The point defect C_{O} in monoclinic O2Zr (charge +3, spin 1/2, on the O site with 3 Zr at a mean 2.09 Å, about C1 symmetry, nucleus: Zr with 6 O at 2.06 to 2.21 Å and 1 C at 2.33 Å, 2.33 Å from the atom with the most spin) was studied in r²SCAN on HSE06 geometries, where its ⁹¹Zr quadrupole coupling constant C_Q equals 38.7 MHz and its ∫(ρ↑ − ρ↓) dV over the atom's Voronoi cell equals 0.110 electrons.